Relaxed structures from a DFT study of the reaction Si2H6* → 2 SiH3* on Si-terminated CoSi2(111) precovered with 2.7 Me-amd per nm²

They can include metastable forms and reference structures, such as a clean host or a free molecule. Learned potentials proposed many of the starting structures, and made any amorphous part.

A slab (C16Co48H36N8Si96), relaxed in rev-vdW-DF2 with the first 72 atoms held:
204
Lattice="13.1029 0 0 -6.5515 11.3475 0 0 0 30" pbc="T T F"
Si 4.368 0 6
Si 10.919 0 6
Si 1.092 1.891 6
Si 7.643 1.891 6
Si -2.184 3.783 6
Si 4.368 3.783 6
Si 1.092 5.674 6
Si 7.643 5.674 6
Si -2.184 7.565 6
Si 4.368 7.565 6
Si -5.46 9.456 6
Si 1.092 9.456 6
Co 2.184 0 6.772
Co 8.735 0 6.772
Co -1.092 1.891 6.772
Co 5.46 1.891 6.772
Co 2.184 3.783 6.772
Co 8.735 3.783 6.772
Co -1.092 5.674 6.772
Co 5.459 5.674 6.772
Co -4.368 7.565 6.772
Co 2.184 7.565 6.772
Co -1.092 9.456 6.772
Co 5.459 9.456 6.772
Si 0 0 7.544
Si 6.551 0 7.544
Si 3.276 1.891 7.544
Si 9.827 1.891 7.544
Si 0 3.783 7.544
Si 6.551 3.783 7.544
Si -3.276 5.674 7.544
Si 3.276 5.674 7.544
Si 0 7.565 7.544
Si 6.551 7.565 7.544
Si -3.276 9.456 7.544
Si 3.276 9.456 7.544
Si 2.184 0 9.088
Si 8.735 0 9.088
Si -1.092 1.891 9.088
Si 5.46 1.891 9.088
Si 2.184 3.783 9.088
Si 8.735 3.783 9.088
Si -1.092 5.674 9.088
Si 5.459 5.674 9.088
Si -4.368 7.565 9.088
Si 2.184 7.565 9.088
Si -1.092 9.456 9.088
Si 5.459 9.456 9.088
Co 0 0 9.861
Co 6.551 0 9.861
Co 3.276 1.891 9.861
Co 9.827 1.891 9.861
Co 0 3.783 9.861
Co 6.551 3.783 9.861
Co -3.276 5.674 9.861
Co 3.276 5.674 9.861
Co 0 7.565 9.861
Co 6.551 7.565 9.861
Co -3.276 9.456 9.861
Co 3.276 9.456 9.861
Si 4.368 0 10.633
Si 10.919 0 10.633
Si 1.092 1.891 10.633
Si 7.643 1.891 10.633
Si -2.184 3.783 10.633
Si 4.368 3.783 10.633
Si 1.092 5.674 10.633
Si 7.643 5.674 10.633
Si -2.184 7.565 10.633
Si 4.368 7.565 10.633
Si -5.46 9.456 10.633
Si 1.092 9.456 10.633
Si 0.008 0.016 12.168
Si 3.254 1.851 12.183
Si 9.822 1.91 12.17
Si 0.005 3.739 12.177
Si 6.561 3.783 12.172
Si -3.248 5.671 12.192
Si 3.277 5.678 12.167
Si -0.012 7.576 12.178
Si 6.578 7.58 12.171
Si -3.251 9.461 12.169
Si 3.246 9.489 12.18
Si -0.032 11.335 12.181
Co 10.921 0.058 12.94
Co 7.642 1.881 12.918
Co 4.363 3.774 12.906
Co 1.082 5.663 12.899
Co 7.657 5.674 12.936
Co 4.368 7.577 12.918
Co -5.41 9.491 12.928
Co 1.076 1.849 13.046
Co -2.167 3.756 12.978
Co -2.176 7.593 12.973
Co 1.053 9.456 12.996
Co -2.203 11.31 13.038
Si 5.454 1.889 13.626
Si 2.186 3.781 13.622
Si 5.466 9.475 13.559
Si 8.739 3.777 13.696
Si -1.085 5.665 13.666
Si 5.464 5.68 13.651
Si 2.181 7.56 13.65
Si 8.731 7.564 13.708
Si 2.171 11.345 13.695
Si 2.197 0.006 13.846
Si -1.087 1.905 13.837
Si -1.101 9.454 13.852
Si 10.896 0.065 15.236
Si 7.654 1.875 15.21
Si 4.393 3.81 15.207
Si 7.65 5.645 15.242
Si 1.091 5.681 15.185
Si 4.364 7.575 15.226
Si -5.449 9.46 15.206
Si -2.155 3.76 15.303
Si -2.206 7.558 15.271
Si 1.034 9.464 15.331
Si 1.099 1.898 15.37
Si -2.181 11.345 15.37
Co 5.475 9.522 15.788
Co 5.486 1.914 15.874
Co 2.199 3.815 15.871
Co -1.106 5.688 15.946
Co 5.479 5.696 15.942
Co 2.176 7.581 15.932
Co 8.758 3.763 16.003
Co 8.644 7.557 16.044
Co 2.21 11.294 15.999
Co 2.201 0 16.372
Co -1.089 1.904 16.378
Co -1.134 9.45 16.379
Si 6.506 11.271 16.507
Si 9.707 1.863 16.644
Si 6.548 3.79 16.62
Si 3.275 5.676 16.575
Si 0.062 7.468 16.622
Si -3.364 9.35 16.589
Si 6.582 0.077 16.706
Si 3.341 1.99 16.659
Si 0.067 3.869 16.692
Si 9.809 5.672 16.662
Si 6.391 7.671 16.722
Si 3.415 9.382 16.699
N 2.11 0.044 18.41
N 11.947 1.901 18.406
H -2.05 7.511 18.447
N -1.2 9.435 18.413
N 6.452 0.11 18.531
N 3.275 2.031 18.484
N 0.012 3.882 18.521
N 5.812 7.69 18.528
N 3.722 8.884 18.509
H -5.267 9.467 18.478
H 4.559 11.327 18.477
H 7.566 1.872 18.572
H 4.581 3.652 18.558
H 1.236 5.565 18.592
H 7.705 6.85 18.795
H 2.055 10.102 18.755
C 11.25 0.844 19.137
C 2.589 1.058 19.116
C -0.692 2.909 19.132
C 4.664 8.113 19.096
C -1.779 8.31 19.148
C -0.716 10.428 19.146
C 3.858 3.145 19.216
C -5.104 10.318 19.151
C 7.069 1.194 19.281
C 0.555 5.013 19.258
C 2.579 9.318 19.324
C 6.762 6.929 19.358
H 10.249 1.17 19.478
H 3.1 3.89 19.515
H 1.858 8.498 19.495
H -6.093 10.623 19.54
H -0.235 5.71 19.585
H 6.41 5.9 19.551
H -2.697 8.597 19.693
H 6.328 1.788 19.84
H -1.062 7.891 19.878
H 11.82 0.507 20.023
H 7.835 0.823 19.985
H -4.49 9.96 19.998
H 4.4 2.804 20.113
H 1.136 4.687 20.138
H 6.971 7.437 20.313
H 2.896 9.744 20.29
C 4.377 7.648 20.509
C 2.388 1.167 20.608
C -0.976 2.994 20.611
H 4.882 6.703 20.726
H 3.301 7.493 20.654
C -0.811 10.404 20.651
H 11.058 2.813 20.796
H 1.5 0.617 20.935
H 2.273 2.218 20.905
H -0.722 3.976 21.018
H -1.809 10.081 20.976
H 5.95 0.038 21.089
H -0.09 9.683 21.073
H 3.254 0.763 21.157
H -0.416 2.232 21.176
H 4.71 8.387 21.257
